Simulation summary

compound	method	remark	relative energy of substitutional Ta, referenced to the most stable Ta state there [eV]	energy difference between the substitutional Ta–vacancy pair on Rh sites and the most stable state of Ta there [eV]	E(Ta interstitial or interstitialcy) − E(most stable Ta state there) [eV]
intergranular diffusion of Ta along the Σ5 (210)[001] symmetrical tilt boundary in fcc Rh	RPBE	the same calculation in r2SCAN missed its lab check	0.00	0.96	0.97